monoclinic NbW₄S₈Se₂ [Cm, no. 8], W(Se)× (site 1 of 2), cell size N_atoms = 30
functional: rVV10
remark: doubtful: the average over energy may be far from the value at the Fermi level itself, and can even change the other way
electronic density of states near the Fermi level (within about 0.4 eV): 0.270 states/eV per atom

6R-TaSe₂ [R3m, no. 160]
functional: DFT-r2SCAN
electronic density of states near the Fermi level (within about 0.4 eV): 0.536 states/eV per atom